Calculated properties

Formula  Symmetry  Functional  EFG Vzz (Au) [×10²¹ V/m²]  (Vxx − Vyy)/Vzz at the Au site  abs(CQ) for Au [MHz]  Maximum gold nuclear quadrupole resonance (NQR) frequency [MHz]
Ba-Au-Zn compound Ba2AuZn5  Cmcm  r2SCAN  31.3  0.56  414  217